First-principles data

| Compound | Space group | Case | Theory | Remark | Result |
|---|---|---|---|---|---|
| Cu2HgIn2S5 | Cm, No. 8 | Vac(Hg) center | r2SCAN with HSE06 band edges | further charges may be stable | transition level above valence band (-1/-2) 0.70 eV; transition level below conduction band (-1/-2) 0.04 eV |
| CdMgO2 | R-3m, No. 166 | small electron polaron | r2SCAN meta-GGA | no self-trapped carrier was found | trapping energy 0.00 eV |
| BCoF5(100) slab | C2/c, No. 15 | F termination above F and CoBF | r2SCAN+U | - | empty surface states below conduction bottom 0.25 eV; tensile surface stress averaged over directions 0.3 N/m |
| Ir2P2Sr(10-11) slab | P3221, No. 154 | P termination above Ir, from the bulk band edges | r2SCAN meta-GGA | - | electron affinity 3.83 eV |